Computed values

## AuPd2Ca3 (110) surface (space group P4/mmm, no. 123), t_film = 9.9 Å
r²SCAN+SOC results
remark: doubtful: it includes the strain energy of another functional's geometry
specific surface energy: 0.74 J/m²

## AuPt2Te3 (0001) surface (space group P-3m1, no. 164), t_film = 15.3 Å
SOGGA results
remark: doubtful: it includes the strain energy of another functional's geometry
specific surface energy: 0.37 J/m²

## CrB-type YGe (110) surface, t_film = 15.8 Å
PBEsol results
specific surface energy: 1.69 J/m²

## CrMo (311) surface (space group Fd-3m, no. 227), t_film = 5.4 Å
PBEsol results
specific surface energy: 3.57 J/m²

## CoFeBaP2 (100) surface (space group I-4m2, no. 119), t_film = 7.4 Å
PBEsol results
specific surface energy: 1.55 J/m²

## Ta4Ru (space group I4/m), (100) surface, 3.6 Å film
PBEsol results
specific surface energy: 3.05 J/m²

## Au8Pd (110) surface (space group I4/mmm, no. 139), t_film = 18.2 Å
PET-MAD-S 1.6 (machine-learned potential) results
specific surface energy: 1.08 J/m²

## CsPbBiCl6 (space group P312), (11-20) surface, 14.6 Å film
optPBE-vdW results
remark: doubtful: it includes the strain energy of another functional's geometry
specific surface energy: 0.22 J/m²

## Ca6ZnAl (space group I4/mmm), (100) surface, 10.5 Å film
r2SCAN results
specific surface energy: 0.57 J/m²

## LaFeCN (space group P4/nmm), (100) surface, 9.0 Å film
r²SCAN+rVV10 results
specific surface energy: 2.09 J/m²

## AlNiPdTi (110) surface (space group F-43m, no. 216), t_film = 12.8 Å
vdW-DF-cx results
remark: doubtful: it includes the strain energy of another functional's geometry
specific surface energy: 2.07 J/m²

## TaNbCo (space group Fmmm), (110) surface, 8.5 Å film
MACE-MPA-0 (machine-learned potential) results
specific surface energy: 2.47 J/m²

## Cd4ZnSTe4 (space group R3m), (11-20) surface, 4.4 Å film
r2SCAN results
specific surface energy: 0.22 J/m²

## Sc3RuPt2 (space group P-3m1), (10-10) surface, 11.8 Å film
PBEsol results
specific surface energy: 1.75 J/m²

## V7Ge (100) surface (space group I4/mmm, no. 139), t_film = 8.4 Å
PBEsol results
specific surface energy: 2.55 J/m²

## IrCa2Sr (001) surface (space group Cmcm, no. 63), t_film = 4.6 Å
LDA results
specific surface energy: 0.83 J/m²

## CsCl-type uranium antimonide (110) surface, t_film = 7.8 Å
r2SCAN results
specific surface energy: 0.65 J/m²

## Sn2Co4ScGe4 (001) surface (space group I-42m, no. 121), t_film = 12.4 Å
HSEsol results
remark: doubtful: it includes the strain energy of another functional's geometry
specific surface energy: 1.66 J/m²

## SnInCu2Pd2 (100) surface (space group I4mm, no. 107), t_film = 7.5 Å
SevenNet-0 (machine-learned potential) results
specific surface energy: 0.99 J/m²

## VAgK2S4 (010) surface (space group Fddd, no. 70), t_film = 16.1 Å
HISS results
remark: doubtful: it includes the strain energy of another functional's geometry
specific surface energy: 0.23 J/m²

## Ba3GeO (001) surface (space group Pnma, no. 62), t_film = 3.7 Å
r2SCAN results
specific surface energy: 0.54 J/m²

## Nb4HfN5 (100) surface (space group I4/m, no. 87), t_film = 10.5 Å
r²SCAN+SOC results
specific surface energy: 1.91 J/m²

## Cu2CaP2 (100) surface (space group P4/nmm, no. 129), t_film = 4.0 Å
r2SCAN results
specific surface energy: 0.79 J/m²

## ordered Tl2S0.5Se0.5 (010) surface (space group C2/m, no. 12), t_film = 8.7 Å
PBEsol results
specific surface energy: 0.26 J/m²

## AuPtW (100) surface (space group P4/nmm, no. 129), t_film = 5.5 Å
PBEsol results
specific surface energy: 2.08 J/m²

## CdCa2O3 (10-10) surface (space group P-3m1, no. 164), t_film = 8.8 Å
MACE-MPA-0 (machine-learned potential) results
specific surface energy: 1.74 J/m²

## SnCoTi4 (101) surface (space group P4/mcc, no. 124), t_film = 4.0 Å
r²SCAN+rVV10 results
specific surface energy: 1.80 J/m²

## GaInNAs (010) surface (space group Cm, no. 8), t_film = 7.4 Å
rev-vdW-DF2 results
remark: doubtful: it includes the strain energy of another functional's geometry
specific surface energy: 0.37 J/m²

## TaHfVC3 (100) surface (space group I4mm, no. 107), t_film = 4.7 Å
r2SCAN results
specific surface energy: 3.45 J/m²

## SrBaSi (100) surface (space group Pnma, no. 62), t_film = 12.6 Å
BLYP results
specific surface energy: 0.35 J/m²

## Pb2UTeO8 (001) surface (space group P21/c, no. 14), t_film = 7.9 Å
HISS results
remark: doubtful: it includes the strain energy of another functional's geometry
specific surface energy: 0.59 J/m²

## In3BiSe6 (010) surface (space group P21/m, no. 11), t_film = 8.3 Å
LDA results
remark: doubtful: it includes the strain energy of another functional's geometry
specific surface energy: 0.39 J/m²